According to r2SCAN-D4//ωB97X-D3(BJ), the gas-phase ion-pair formation e⁻ + Hf(NMe2)3(OAc) → Hf(NMe2)3⁺ + OAc⁻ + e⁻ (remark: not checked against measurements) has a 0 K thermochemical threshold energy of 7.87 eV.

At the r2SCAN level, interstitial N in zinc-blende GaAs [F-43m] (charge 0, C2v symmetry) shows a d(N–As) at the defect (64-atom host supercell, 1 k-point) of 1.791 Å and a net spin magnetic moment of 1 Bohr magnetons.

At the r2SCAN level, an O atom (bonded to 1 Ga and 3 Zn; 3.57 Å from the defect) at interstitial H (charge +1; as a hydroxyl; nearest metals Zn at 2.3 Å, Ga at 2.6 Å, Ga at 2.7 Å, In at 2.9 Å and Zn at 2.9 Å) in amorphous In-Ga-Zn oxide (In:Ga:Zn = 1:1:4) (remark: such values missed their lab check; a learned potential made the glass; the sign means little, as η is near 1) shows a C_Q(¹⁷O) of 3.47 MHz and an electric-field-gradient (EFG) asymmetry η of 0.97.

At the LAK on r2SCAN geometries level, an O atom (bonded to 1 Ga and 3 Zn; 3.11 Å from the defect) at an O vacancy (charge 0; the missing O was bonded to 4 Zn; nearest metals Zn at 1.5 Å, Zn at 1.6 Å, Zn at 1.9 Å, Zn at 2.2 Å and Zn at 3.1 Å) in amorphous Ga-Zn oxide (Ga:Zn = 1:2) (remark: such values missed their lab check; a learned potential made the glass) shows a C_Q(¹⁷O) of 1.39 MHz.

At the r2SCAN+rVV10 level, a 6-atom Au cluster on hydroxylated monoclinic HfO2(-111), with 2.3 terminal OH and 2.3 bridging OH per nm² (remark: this method missed its lab check; reactions weren't searched for, so a lower one may exist) shows an energy difference E(surface bonds broken) − E(lowest intact form) of -0.65 eV.

At the r2SCAN+rVV10 level, the etch reaction InF3(s) + NMe3(g) → InF3(NMe3)(g) of InF3 (bulk) [R-3c] shows an overall reaction energy, normalised to the number of atoms removed of 1.86 eV.

At the HSE06 level, a regular Si-Si bond with added H and F near the interface of SiO2 on Si0.75Ge0.25(001) strained to Si (1.6 angstroms inside the Si0.75Ge0.25 from interface 1) (remark: one site in one model; one charge is only metastable; its depth differs with its charge; this method missed its lab check) shows an ε(+1/0) − E_VBM, Si0.75Ge0.25 of -0.53 eV.

At the r2SCAN+rVV10 level, the band of the N-H stretch of NH bonded to two Si (5 modes per cell) at the reacting site before the step N-H* + HfCl4 → N-HfCl3* + HCl on β-Si3N4(10-10) surface terminated with 4.5 NH2 and 4.5 NH per nm² (in-plane cell area of 1.3 nm²) (remark: not checked against measurements) shows an IR band intensity per simulation cell (electric field along the surface normal) of 17 km/mol.

According to LAK ΔSCF on r2SCAN geometries, an O atom (of a hydroxyl; neighbours In at 2.27 Å (which has 6 O), In at 2.31 Å (4 O), In at 2.32 Å (6 O); H at 0.983 Å; 0.98 Å from the defect) at interstitial H (charge -1; as a hydroxyl; nearest metals Zn at 2.4 Å, In at 2.6 Å, In at 2.7 Å, Zn at 2.8 Å and In at 2.9 Å) in amorphous In-Zn-O with In:Zn = 2:1 (remark: a learned potential made the glass; it may ionize in a larger cell; metals trap two of the electrons, and in HSE06 such forms are almost never as stable as charge +1; includes a lasting rearrangement of the glass; without the cell's charged background, about 0.2 eV higher per unit of positive charge) has an O 1s core-level binding energy shift relative to the O average in the defect-free film of 1.43 eV.

According to r2SCAN, oxygen vacancy near the a-La2O3/a-SiO2 interface (at a depth of 2.4 Å in amorphous La2O3 from interface 1) (remark: one site in one model; shallow levels aren't counted; a charge that is stable in HSE06 wasn't tried in r2SCAN; a lower structure may be missing) has a q(E_F = E_VBM), a-La2O3 of 2 e and a stable defect charge for the Fermi level at the bottom of the conduction band of amorphous La2O3 of 0.00 e.

At the r2SCAN+rVV10 level, Ba-doped monoclinic HfO2 (P21/c) with Ba on 6.25% of cation sites and charge-compensating vacancies on 3.12% of O sites (epitaxially strained to the (001) plane of the polar phase at 0% biaxial strain, in its own lowest-energy orientation, single Hf30Ba2O62 SQS) (remark: not checked against measurements) shows a ΔE relative to the polar Pca2_1 film of 29.8 meV per formula unit.

At the r2SCAN-D4/SMD//B3LYP-D4 with no outer waters and a literature proton hydration energy level, the aqueous half-reaction [VOF3(OH)(H2O)]⁻ + e⁻ ⇌ [VOF3(OH)]²⁻ + H2O (remark: the same calculation in ωB97M-V/SMD missed its lab check; the method's mean absolute error on like measurements is 0.26 V) shows an E⁰ vs. standard hydrogen electrode of -0.22 V.